{"compound": "Pt6Cu2Zn", "space_group": "Fmmm, orthorhombic", "method": "DFT-LDA", "volume per atom [Å3/atom]": 14}
{"compound": "In3Ga5As8", "space_group": "R3m, rhombohedral", "method": "r2SCAN meta-GGA", "volume per atom [Å3/atom]": 25}
{"compound": "Fe2Se3", "space_group": "R-3, rhombohedral", "system": "treated as non-magnetic", "method": "GGA-PBEsol", "volume per atom [Å3/atom]": 16}
{"compound": "La2NAs", "space_group": "P4/nmm", "method": "r2SCAN meta-GGA", "volume per atom [Å3/atom]": 25}